Computed values

Pd substituting for Pt in Ir2Pt in I4/mmm (1 in 9) was studied in rMS-RPBEl (remark: doubtful: it includes the strain energy of another functional's geometry), where its substitutional energy equals 0.10 eV.
An iridium dopant on a germanium site in GeS2 in I-42d, tetragonal (1 of 10 replaced) was studied in r2SCAN+rVV10, where its substitutional energy equals 2.40 eV.
Within hybrid DFT (HSE06), a nitrogen dopant on a carbon site in Mn2ZnC in R-3m, rhombohedral (1 of 7 replaced) (remark: doubtful) is found to have a substitutional energy of -0.74 eV.
A platinum dopant on a tin site in Ca2SnO4 in Pbam, orthorhombic (1 of 4 replaced) was studied in vdW-DF3-opt2 (remark: doubtful: it includes the strain energy of another functional's geometry), where its substitutional energy equals 3.45 eV.
Si substituting for Ge (4-fold site) in LiLaGe2 in Pnma (1 in 16) was studied in hybrid DFT (HSE06), where its substitutional energy equals 0.22 eV.
Within DFT (r2SCAN), an iodine dopant on a sulfur site in KNaS in Pnma, orthorhombic (1 of 8 replaced) is found to have a substitutional energy of 2.06 eV.
Within r2SCAN+SOC, Te substituting for Sb in Ga4SnSb2Se in I-42m (1 in 8) (remark: doubtful: it includes the strain energy of another functional's geometry) is found to have a substitutional energy of 0.25 eV.
Within r2SCAN+rVV10, a hafnium dopant on a molybdenum site in Ti2MoPd in P4/mmm, tetragonal (1 of 8 replaced) is found to have a substitutional energy of 0.79 eV.
Zn substituting for Cu (site 2 of 2) in Rb2Cu2TiTe4 in C222 (1 in 8) was studied in DFT (r2SCAN), where its substitutional energy equals 0.33 eV.
Within PET-OMat-S (machine-learned potential), a lead dopant on a tin site (6-fold site) in GdV6Sn6 in P6/mmm, hexagonal (1 of 18 replaced) is found to have a substitutional energy of 0.95 eV.
A phosphorus dopant on an antimony site in AgSbS2 in Pnma, orthorhombic (1 of 8 replaced) was studied in DFT-PBEsol, where its substitutional energy equals 0.44 eV.
A rhodium dopant on a cadmium site in Cu2CdGeTe4 in I-42m, tetragonal (1 of 4 replaced) was studied in DFT (r2SCAN), where its substitutional energy equals 1.19 eV.
Within rVV10, Nb substituting for V in Hf2TiV2S10 in P-3m1 (1 in 6) is found to have a substitutional energy of -0.80 eV.
An indium dopant on a cadmium site in TlCdZrF7 in Cmcm, orthorhombic (1 of 4 replaced) was studied in DFT (LDA) (remark: doubtful: it includes the strain energy of another functional's geometry), where its substitutional energy equals 0.78 eV.
Ag substituting for Mg in MgV2O4 in Imma (1 in 4) was studied in hybrid DFT (HSE06) (remark: doubtful: it includes the strain energy of another functional's geometry), where its substitutional energy equals 6.47 eV.
Within hybrid DFT (HSE06), a lutetium dopant on a lanthanum site in LaTi2Rh2 in I4/mmm, tetragonal (1 of 5 replaced) is found to have a substitutional energy of -0.08 eV.
Within r2SCAN+rVV10, a titanium dopant on a manganese site in V6MnIn in Pm-3, cubic (1 of 4 replaced) is found to have a substitutional energy of 0.25 eV.
A cadmium dopant on a silver site in AgAs2 in P21/c, monoclinic (1 of 8 replaced) was studied in hybrid DFT (HSE06), where its substitutional energy equals 0.36 eV.
Within hybrid DFT (HSE06), Ba substituting for Rb in RbCaH2F in P4/mmm (1 in 6) (remark: doubtful: it includes the strain energy of another functional's geometry) is found to have a substitutional energy of 0.31 eV.
Within hybrid DFT (HSE06), a copper dopant on a platinum site in Rh7Pt in Fm-3m, cubic (1 of 4 replaced) is found to have a substitutional energy of 0.54 eV.
An iron dopant on a manganese site in WMn2 in Fd-3m, cubic (1 of 16 replaced) was studied in PET-OMat-S (machine-learned potential), where its substitutional energy equals 0.16 eV.
A cadmium dopant on a silicon site in sinoite (Si2N2O) (1 of 16 replaced) was studied in BLYP (remark: doubtful: it includes the strain energy of another functional's geometry), where its substitutional energy equals 8.22 eV.
A potassium dopant on a barium site (14-fold site) in Ba3Ga2Al3 in P63/mmc, hexagonal (1 of 12 replaced) was studied in PET-OMat-S (machine-learned potential), where its substitutional energy equals 1.04 eV.
A zirconium dopant on a vanadium site in V4Cr3Ir in P4/mmm, tetragonal (1 of 16 replaced) was studied in PET-OMAD-S (machine-learned potential), where its substitutional energy equals 1.19 eV.